{"formula": "dissociation of adsorbed MoBr₄ into adsorbed MoBr₃ and Br on CH₃-precovered Mo(110) (7.1 CH₃ per nm²)", "case": "1.12 nm² cell", "xc": "r2SCAN+rVV10//rev-vdW-DF2", "remark": "the same calculation in rev-vdW-DF2 missed its lab check on clean surfaces' barriers", "activation barrier relative to the adsorbed reactant [eV]": 0.42, "transition-state energy relative to the gas-phase reactant [eV]": -1.34}
{"formula": "In₂O₃:Cl (Ia-3, [Cl] = 4.8×10²⁰ cm⁻³, 1.04% of O sites)", "case": "periodic array of neutral dopants, at the undoped r2SCAN lattice", "xc": "r2SCAN", "remark": "the same calculation in HSE06 missed its lab check", "relative change in optical effective mass due to spin-orbit coupling for the undoped host with rigid bands at the same electron density [%]": 0.0}
{"formula": "gallium zinc oxide (amorphous, 1 Ga per 5 Zn)", "case": "Zn atom (neighbours O at 1.92, 1.98, 2.02 and 2.06 Å; nearest metal Zn at 2.70 Å; 7.05 Å from the defect) at an O vacancy holding one H (charge 0; as H on metal; the missing O was bonded to 2 Ga and 1 Zn; nearest metals Ga at 1.9 Å, Ga at 2.1 Å, Zn at 2.5 Å, Zn at 2.8 Å and Zn at 2.8 Å)", "xc": "HSE06 on r2SCAN geometries", "remark": "not checked against measurements; a learned potential made the glass; it may ionize in a larger cell; the isotropic part lacks core polarization; this form is never the stable one in HSE06", "⁶⁷Zn Fermi contact coupling constant [MHz]": 8.3, "smallest-magnitude principal component of the zinc-67 hyperfine interaction [MHz]": 8.1, "⁶⁷Zn hyperfine principal value (intermediate in magnitude) [MHz]": 8.2, "⁶⁷Zn hyperfine principal value (largest in magnitude) [MHz]": 8.5}
{"formula": "amorphous InGaZnO_x (In/Ga/Zn molar ratio 1/1/2)", "case": "Zn atom (bonded to 4 O; 3.89 Å from the defect) at interstitial H (charge -1; as a hydroxyl; nearest metals Zn at 2.4 Å, In at 2.6 Å, In at 2.7 Å, Ga at 2.9 Å and Zn at 2.9 Å)", "xc": "HSE06 on r2SCAN geometries", "remark": "such values missed their lab check; a learned potential made the glass; it may ionize in a larger cell; metals trap two of the electrons, and in HSE06 such forms are almost never as stable as charge +1; includes a lasting rearrangement of the glass", "⁶⁷Zn quadrupole coupling C_Q (eQV_zz/h) [MHz]": -29.9}
{"formula": "diamond (C)", "case": "point defect O_C, net spin 1 μB at charge +1 and 0 μB at charge 0", "xc": "r2SCAN", "remark": "the spin is unsure; may be a broken-symmetry spin state", "ΔQ (+1/0) [amu^½ Å]": 1.51, "largest atomic displacement between the +1 and 0 charge states [angstrom]": 0.27}
{"formula": "hydroxylated (0001) surface of α-Al₂O₃ at a bridging OH coverage of 15.3 nm⁻²", "case": "band of the O-H stretch of hydrogen-bonded OH bonded to two Al and Hf (2 modes per cell) at the reacting site after the step O-H* + HfBr4 → O-HfBr3* + HBr, 1.4 nm² cell", "xc": "PBEsol", "remark": "such values missed their lab check in r2SCAN+rVV10; the product may have lower forms", "intensity-weighted band center in the harmonic approximation [cm^-1]": 3157}
{"formula": "the reaction ZrF2* → ZrF* + F* on Si-terminated ZrSi2(021) (axes c < a < b)", "xc": "r2SCAN+rVV10//rev-vdW-DF2", "remark": "this method puts whole depositions too far uphill", "reaction energy for separately adsorbed reactants and products [eV]": 0.23}
{"formula": "hexagonal Ti", "sg": "P6₃/mmc, no. 194", "case": "Ir diffusion by exchange with a vacancy, on Ti's site, paired with a vacancy of Ti", "xc": "PBEsol on r2SCAN geometries", "remark": "not checked against measurements; a lower path may be missing", "in-plane migration barrier, (001) plane [eV]": 0.95, "energy of the highest solute–vacancy exchange transition state above the lowest-energy solute–vacancy pair [eV]": 0.96}
{"formula": "amorphous InGaZnO_x (In/Ga/Zn molar ratio 2/3/1)", "case": "Zn atom (bonded to 4 O; to 5 O without the defect; 2.34 Å from the defect) at an O vacancy holding one H (charge +1; as H on metal; the missing O was bonded to 2 In, 1 Ga and 1 Zn; nearest metals Ga at 2.1 Å, In at 2.2 Å, Zn at 2.3 Å, In at 2.9 Å and Ga at 3.5 Å)", "xc": "r2SCAN", "remark": "such values missed their lab check; a learned potential made the glass", "⁶⁷Zn quadrupole coupling C_Q (eQV_zz/h) [MHz]": 26.2, "η (EFG)": 0.84}
{"formula": "adsorbate-free Ru(0001)", "case": "band of the antisymmetric C-H stretch of CH2 bonded to C and Ru (one mode per cell) at the reacting site after the step Pt(MeCp)Me3 → C9H15Pt* + H* (Pt(MeCp)Me3 dissociates at a C-H bond of the ring's methyl), 1.0 nm² cell", "xc": "PBEsol", "remark": "the product may have lower forms", "average length of the bonds undergoing the stretching vibration [angstrom]": 1.100}
{"formula": "GaN(101̄0) terminated by one OH per top Ga and one H per top N, after OH→Br substitution of 2.0 per nm²", "case": "0.99 nm² cell", "xc": "r2SCAN+rVV10", "change in vacuum level on surface modification, aligned to the potential in the slab interior [eV]": 0.49}
{"formula": "gas-phase protolysis Rh(CH2CHCH2)3 + CH3C(O)OH → Rh(CH2CHCH2)2(CH3C(O)O) + CH3CHCH2", "xc": "r2SCAN-D4//ωB97X-D3(BJ)", "remark": "the same calculation in ωB97M-V missed its lab check on transition metals' reaction enthalpies", "Δ_rH(298 K) [kJ/mol]": -46.1}